Calculated properties

Compound	Symmetry	Method	Remark	ΔH_mix relative to CaAg2Si2 (I4/mmm) and CaAg2Sn2 (I4/mmm) [meV per atom]
monoclinic Ca3Ag6Sn4Si2	C2/m	vdW-DF	doubtful: it includes the strain energy of another functional's geometry	19.55